Simulation summary

| Crystal | Symmetry | Theory | Remark | Result |
|---|---|---|---|---|
| trigonal tripotassium sodium diselenate | - | AFQMC on cohesion (against r2SCAN) | - | cohesive energy correction ΔE$_{coh}$ from AFQMC 0.01 eV atom⁻¹ |
| monoclinic GeMoO$_{5}$ | P2$_{1}$/c, #14 | r2SCAN+rVV10 | - | formation energy per atom -1.96 eV atom⁻¹ |
| V2B2O5 | P21/c | r2SCAN+U | - | D$_{calc}$ 3.73 g/cm3; decomposition energy (negative if stable) 25 meV atom⁻¹ |
| cubic Ba$_{3}$SrZn$_{2}$Ir$_{2}$O$_{12}$ | Pn-3m, #224 | r2SCAN | - | shear modulus G 64 GPa; elastic modulus 167 GPa |
| tetragonal Fe$_{3}$RuAl$_{4}$ | I4/mmm, #139 | r2SCAN | - | highest magnetic moment on any atom 2.33 μ_B; magnetisation μ$_{0M}$ 0.22 T; abs((N_↑ − N_↓)/(N_↑ + N_↓)) at E$_{F}$ 10 %; ferromagnetic stabilization energy relative to the lowest competing magnetic order -30 meV per magnetic atom |
| ZnTiN2 | Pna21 | HSE06 | - | calculated E$_{g}$ 3.54 eV |
| triclinic FeZrO$_{4}$ | P-1, #2 | r2SCAN+U | the magnetic order is undecided | net magnetic moment μ 0.08 Bohr magnetons per atom |
| trigonal Y$_{2}$Mg$_{2}$O$_{5}$ | P-3m1, #164 | r2SCAN | - | D$_{calc}$ 4.48 g/cm3; decomposition energy (negative if stable) 95 meV atom⁻¹; atomisation energy per atom 6.25 eV atom⁻¹ |